DFT results

hexagonal Ca₂HfO₄ in P6̄2m by r2SCAN → density 5.99 g/cm^3, E_hull (compound itself excluded from the hull) 47 meV/atom, cohesion energy 6.62 eV/atom
tetragonal strontium hexafluorogermanate (SrGeF₆) in P4₂/m by r2SCAN → density 4.25 g/cm^3, E_hull (compound itself excluded from the hull) 19 meV/atom
orthorhombic VW₂B₄ in Immm by r2SCAN → density 11.79 g/cm^3, E_hull (compound itself excluded from the hull) 32 meV/atom, cohesion energy 7.01 eV/atom, DOS at the Fermi level 0.31 per eV per atom
monoclinic ordered Hf₂.₅Zr₀.₅S₄ in Pm by r2SCAN → density 7.71 g/cm^3, DOS at the Fermi level 0.116 per eV per atom
ScZr3C3 in Cm by r²SCAN+rVV10 → density 5.64 g/cm^3, E_hull (compound itself excluded from the hull) 22 meV/atom, cohesion energy 7.36 eV/atom, DOS at the Fermi level 0.24 per eV per atom
MnAlN2 in P3m1 by r2SCAN → density 4.21 g/cm^3, cohesion energy 5.04 eV/atom, DOS at the Fermi level 0.275 per eV per atom
tetragonal Ba₆Al₂O₉ in I4/m by r²SCAN+rVV10 → density 5.74 g/cm^3, E_hull (compound itself excluded from the hull) -2 meV/atom, cohesion energy 5.81 eV/atom
rhombohedral NaPb₁₂WS₁₄ in R3̄ by r²SCAN+rVV10 → density 7.35 g/cm^3, E_hull (compound itself excluded from the hull) 70 meV/atom, cohesion energy 3.84 eV/atom
orthorhombic AgScCl₄ in Cmmm by r2SCAN → density 3.25 g/cm^3, E_hull (compound itself excluded from the hull) 28 meV/atom, cohesion energy 3.83 eV/atom
triclinic thallium tellurite (Tl₂TeO₃) in P1̄ by r2SCAN → density 7.46 g/cm^3, E_hull (compound itself excluded from the hull) 26 meV/atom, cohesion energy 3.45 eV/atom
rhombohedral GeSb₂Te in R3m by r²SCAN+rVV10 → density 6.19 g/cm^3, E_hull (compound itself excluded from the hull) 39 meV/atom, cohesion energy 3.05 eV/atom
Pt3Ga4Ge3 in Im-3m by r2SCAN → density 10.31 g/cm^3, cohesion energy 4.31 eV/atom, DOS at the Fermi level 0.37 per eV per atom
monoclinic Cs₂AgVTeS₃ in Cc by r²SCAN+rVV10 → density 4.19 g/cm^3, E_hull (compound itself excluded from the hull) 48 meV/atom, cohesion energy 3.73 eV/atom
Mn5Si3-type pentaniobium trisilicide by r2SCAN → density 7.02 g/cm^3, E_hull (compound itself excluded from the hull) 107 meV/atom, cohesion energy 6.40 eV/atom, DOS at the Fermi level 0.51 per eV per atom; vs expt.: density = 7.05 g/cm³ (hexagonal, stabilized by carbon, nitrogen and boron)
monoclinic Ta₂Nb₁₁Te₂₆ in C2/c by r²SCAN+D4 → density 6.89 g/cm^3, E_hull (compound itself excluded from the hull) 25 meV/atom, DOS at the Fermi level 0.24 per eV per atom
Fe2Be in I4/mcm by r2SCAN → density 6.55 g/cm^3, E_hull (compound itself excluded from the hull) 57 meV/atom, cohesion energy 4.44 eV/atom, DOS at the Fermi level 0.50 per eV per atom